According to HSE06-D3(BJ)//r2SCAN+rVV10, the reaction SiH4(g) + H* → SiH3* + H2(g) (exchange with a surface group; the two bonds swap partners) at a surface Ge atom next to Ge on H-covered Si(001)-2×1 (2.36 nm² cell) (remark: not checked against measurements) has an E$_a$ from the adsorbed state of 2.34 eV, a transition-state energy relative to the separated reactants of 2.04 eV, an energy barrier of the reverse surface reaction, from adsorbed products of 2.47 eV and an overall energy barrier including desorption (largest rise from any state to a later one) of 2.34 eV.
At the HSE06-D3(BJ)//r2SCAN+rVV10 level, the reaction Ru(tmm)(CO)3 → Ru(tmm)(CO)2* + CO (Ru(tmm)(CO)3 = tricarbonyl(trimethylenemethane)ruthenium) on amorphous Si$_3$N$_4$ with F and NH surface densities of 4.3 and 4.3 nm⁻², respectively (lateral cell area: 1.16 nm²) (remark: r2SCAN+rVV10 missed its lab check on barriers; its edge-sharing tetrahedra may be unusually reactive; one patch of a glass that a learned potential made; the slab has a lower form) shows an activation barrier relative to the adsorbed state of 1.99 eV and a transition-state energy relative to the separated reactants of 1.22 eV.
At the ωB97M-V//r2SCAN+rVV10 level, the etch step (*Ge)2(*GeH)GeH + H2O(g) → (*Ge)(*GeH)GeH(OH) + *GeH (H2O breaking the Ge-Ge back bond) on Ge(100)-(2×1), with one H on each dimer atom (1.28 nm² cell) (remark: r2SCAN+rVV10 missed its lab check on barriers) shows an E$_a$ from the adsorbed state of 1.87 eV, a transition-state energy relative to the separated reactants of 1.61 eV, an E$_b$,rev of 0.87 eV and a max_(i<j) (E$_j$ − E$_i$) along the reaction path of 1.87 eV.
According to r2SCAN+rVV10, the reaction BH3(g) → BH2* + H* (dissociative adsorption; BH2 goes to the Ge atom and H to the Si atom) at the two atoms of one dimer (bare Si and bare Ge) on clean Si0.75Ge0.25(001)-2×1, strained to the lattice of Si (−1.0%) (2.36 nm² cell) (remark: this method missed its lab check on barriers; one random arrangement of the alloy) has an E$_a$ from the adsorbed state of 0.13 eV and a transition-state energy relative to the separated reactants of -1.71 eV.
According to HSE06-D3(BJ)//r2SCAN+rVV10, the reaction HfCl4 → HfCl3* + Cl* (dissociative adsorption) on bare (0001) surface of α-Al$_2$O$_3$ (1.37 nm² slab cell) (remark: r2SCAN+rVV10 missed its lab check on barriers) has an E$_a$ from the adsorbed state of 0.34 eV, a transition-state energy relative to the separated reactants of -4.28 eV and an energy barrier of the reverse step of 0.07 eV.
At the rev-vdW-DF2//r2SCAN+rVV10 level, the reaction In(CH3)3(g) + H* → In(CH3)2* + CH4(g) (exchange with a surface group; the molecule's C atom bonds to the surface group's H atom, and the rest of the molecule stays on the surface) at a surface Ga atom on H-covered GaN(0001) (H on three top atoms in four, 1.05 nm² cell) (remark: not checked against measurements; other bonds change too) shows an E$_a$ from the start of the path of 2.31 eV and a transition-state energy relative to the separated reactants of 0.76 eV.
At the HSE06-D3(BJ)//r2SCAN+rVV10 level, the reaction OH* + aniline → NHPh* + H2O (surface group's replacement) on hydroxylated (111) surface of MgO with 13.1 bridging OH nm⁻² (0.91 nm² slab cell) (remark: not checked against measurements; a lower path may exist; the product isn't quite the equation's) shows an E$_a$ from the adsorbed state of 2.73 eV, a transition-state energy relative to the separated reactants of 2.01 eV and an energy barrier of the reverse surface reaction, from adsorbed products of 0.11 eV.
At the optB88-vdW//r2SCAN+rVV10 level, the reaction Et2S → C4H9S* + H* (by C-H scission, on the surface's metal atoms; Et2S = diethyl sulfide) on bare (100) face of TiN (lateral cell area: 1.16 nm²) (remark: r2SCAN+rVV10 missed its lab check on barriers) shows an activation barrier relative to the adsorbed state of 1.67 eV and a transition-state energy relative to the separated reactants of 0.60 eV.
At the RPBE//r2SCAN+rVV10 level, the reaction O-Zr(C5H5)(NMe2)2* + H2O + H2O → O-Zr(C5H5)(NMe2)(OH)* + HNMe2 + H2O (co-reactant's ligand exchange; following O-H* + ZrCp(NMe2)3 → O-Zr(C5H5)(NMe2)2* + HNMe2; the grafted Zr is bonded to one O of the surface) on low-cristobalite SiO$_2$(101) with 4.9 single silanol groups per square nanometre (1.63 nm² slab cell) (remark: r2SCAN+rVV10 missed its lab check on barriers; a higher saddle may lie on the way) shows an E$_a$ from the adsorbed state of 1.04 eV, a transition-state energy relative to the separated reactants of 0.56 eV, an energy barrier of the reverse surface reaction, from adsorbed products of 0.90 eV and an overall energy barrier including desorption (largest rise from any state to a later one) of 1.04 eV.
At the rev-vdW-DF2//r2SCAN+rVV10 level, the etch step (*Si)3SiH + HF(g) → (*Si)2SiHF + *SiH (HF breaking the Si-Si back bond) on H-terminated Si(111) with one H per top-layer Si atom (lateral cell area of 1.15 nm²) (remark: r2SCAN+rVV10 missed its lab check on barriers) shows an E$_a$ from the adsorbed state of 1.76 eV, a transition-state energy relative to the separated reactants of 1.63 eV and an E$_b$,rev of 1.87 eV.
At the optB88-vdW//r2SCAN+rVV10 level, the reaction SiH3(nBu) → C4H11Si* + H* (by C-H scission; SiH3(nBu) = butylsilane) on bare Cu(111) surface (lateral cell area: 0.88 nm²) (remark: r2SCAN+rVV10 missed its lab check on barriers) shows an activation barrier relative to the adsorbed state of 1.36 eV and a transition-state energy relative to the separated reactants of 0.89 eV.
According to PBE0-D3(BJ) on r2SCAN+rVV10 geometries, the reaction Ta-O + NH3 → Ta-NH2 + H-O of one molecule with one Ta-O bond in vitreous Ta$_2$O$_5$ (for one representative 2.07 Å Ta–O bond, attacked Ta coordinated by 6 O, leaving O by 3 Ta, at 106° and 106° to the breaking bond) (remark: barely checked against measurements; a learned potential made the glass; other bonds change too; probably about 0.2 eV too low, to judge by coupled cluster on molecules; the search is unsure in glasses with a metal; includes the molecule's move from another atom, where it may react more easily; the attacked bond doesn't fully break; a higher saddle may lie on the way) has an E$_{TS}$ − E(lowest state of the molecule beside the bond) of 1.22 eV.
According to optB88-vdW//r2SCAN+rVV10, the reaction C6H13S* → C6H12 + S* + H* at a full inhibitor layer of hexanethiol (bound by HexSH + OH* → C6H13S* + H2O; 4.2 per nm²) on a-HfO$_2$ (6.7 OH/nm²) (lateral cell area: 1.19 nm²) (remark: r2SCAN+rVV10 missed its lab check on layers' densities and losses; one patch of a glass that a learned potential made) has a reaction barrier of 2.14 eV, an E$_{rxn}$, adsorbed final state of 1.05 eV, a reaction energy including product desorption of 2.28 eV and a ΔE$_{des}$ (gaseous product) of 1.23 eV.
At the ωB97M-V//r2SCAN+rVV10 level, the reaction Si-H* + HfCl4 → Si-Cl* + HfHCl3 on H-terminated 4H-SiC(0001) (one H per surface Si atom) (lateral cell area: 0.98 nm²) (remark: r2SCAN+rVV10 missed its lab check on barriers; on the hexagonally stacked one of this polytype's two terraces) shows an activation barrier relative to the adsorbed state of 1.61 eV and a transition-state energy relative to the separated reactants of 1.20 eV.
At the r2SCAN+rVV10 level, the reaction aniline → NHPh* + H* (by N-H scission, on the surface's metal atoms) on (110) face of tungsten with a half monolayer of atomic oxygen adsorbed in threefold hollow positions (2×1 periodicity) (lateral cell area: 1.13 nm²) (remark: this method missed its lab check on barriers) shows an activation barrier relative to the adsorbed state of 1.10 eV and a transition-state energy relative to the separated reactants of -0.25 eV.
According to r2SCAN+rVV10, the reaction O-H* + SiCl4 → O-SiCl3* + HCl on amorphous Si$_2$N$_2$O (1.7 NH$_2$/nm², 3.4 OH/nm², 3.4 NH/nm²) (lateral cell area: 1.18 nm²) (remark: this method missed its lab check on barriers; its edge-sharing tetrahedra may be unusually reactive; one patch of a glass that a learned potential made; the slab has a lower form) has an activation barrier relative to the adsorbed state of 0.51 eV and a transition-state energy relative to the separated reactants of 0.06 eV.